DFT results

DFT (r2SCAN) run on Sc3NiIr (Pmmn) finished: unscreened plasma energy of free electrons = 3.21 eV, least unscreened plasma energy over polarisations = 2.62 eV, lowest plasmon = 13.61 eV, sunlight absorbed by an opaque piece = 46 %, daylight through a 10 nm film = 25 %, width of hyperbolic range = 0.00 eV
DFT (r2SCAN) run on Mg₂RhAu₃ (Pm, monoclinic) finished: unscreened plasma energy of free electrons = 5.11 eV, least unscreened plasma energy over polarisations = 4.94 eV, plasmonic quality −ε1/ε2 at 633 nm = 0.31, sunlight absorbed by an opaque piece = 35 %, daylight through a 10 nm film = 24 %, width of hyperbolic range = 0.00 eV
DFT (r2SCAN) run on Sr₃In₃Ga₈ (Immm, orthorhombic) finished: unscreened plasma energy of free electrons = 4.36 eV, least unscreened plasma energy over polarisations = 3.33 eV, lowest plasmon = 12.28 eV, plasmonic quality −ε1/ε2 at 633 nm = 0.26, sunlight absorbed by an opaque piece = 32 %, daylight through a 10 nm film = 17 %
DFT (r2SCAN) run on LaMgIn₂Al (I4̄m2, tetragonal) finished: unscreened plasma energy of free electrons = 3.46 eV, least unscreened plasma energy over polarisations = 3.25 eV, lowest plasmon = 11.90 eV, sunlight absorbed by an opaque piece = 41 %, daylight through a 10 nm film = 18 %, width of hyperbolic range = 0.00 eV
DFT (r2SCAN) run on Sc₅Mg₄Ti (P4/mmm, tetragonal) finished: unscreened plasma energy of free electrons = 3.10 eV, least unscreened plasma energy over polarisations = 1.45 eV, lowest plasmon = 4.33 eV, width of clear window above plasmon = 0.00 eV, plasmonic quality −ε1/ε2 at 633 nm = 0.38, sunlight absorbed by an opaque piece = 40 %
DFT (r2SCAN) run on Ti₅PtZn₂ (I4/mmm, tetragonal) finished: unscreened plasma energy of free electrons = 3.36 eV, least unscreened plasma energy over polarisations = 1.31 eV, lowest plasmon = 14.06 eV, plasmonic quality −ε1/ε2 at 633 nm = 0.19, sunlight absorbed by an opaque piece = 40 %, daylight through a 10 nm film = 28 %
DFT (r2SCAN) run on HfNbMnFe (F4̄3m, cubic) finished: unscreened plasma energy of free electrons = 2.65 eV, lowest plasmon = 11.51 eV, sunlight absorbed by an opaque piece = 42 %, daylight through a 10 nm film = 13 %, mean interband ε2 from 800 to 2500 nm = 40
DFT (r2SCAN) run on NbPt₅Al (P4/mmm, tetragonal) finished: unscreened plasma energy of free electrons = 3.20 eV, least unscreened plasma energy over polarisations = 2.32 eV, lowest plasmon = 22.08 eV, sunlight absorbed by an opaque piece = 41 %, daylight through a 10 nm film = 11 %, width of hyperbolic range = 0.00 eV
DFT (r2SCAN) run on La₂YAg₆ (P6/mmm, hexagonal) finished: unscreened plasma energy of free electrons = 4.38 eV, least unscreened plasma energy over polarisations = 3.75 eV, lowest plasmon = 10.13 eV, plasmonic quality −ε1/ε2 at 633 nm = 1.1, sunlight absorbed by an opaque piece = 32 %, daylight through a 10 nm film = 41 %
DFT (r2SCAN) run on Hf2Zr3Rh2 (C2/m) finished: unscreened plasma energy of free electrons = 3.04 eV, least unscreened plasma energy over polarisations = 2.66 eV, lowest plasmon = 13.56 eV, plasmonic quality −ε1/ε2 at 633 nm = 0.03, sunlight absorbed by an opaque piece = 41 %, daylight through a 10 nm film = 21 %
DFT (r2SCAN) run on NaIr4P12 (Im-3) finished: unscreened plasma energy of free electrons = 1.71 eV, sunlight absorbed by an opaque piece = 66 %, daylight through a 10 nm film = 54 %, mean interband ε2 from 800 to 2500 nm = 4.4
DFT (r2SCAN) run on CaCd₄ (Immm, orthorhombic) finished: unscreened plasma energy of free electrons = 5.83 eV, least unscreened plasma energy over polarisations = 4.75 eV, lowest plasmon = 8.50 eV, plasmonic quality −ε1/ε2 at 633 nm = 0.59, sunlight absorbed by an opaque piece = 30 %, daylight through a 10 nm film = 24 %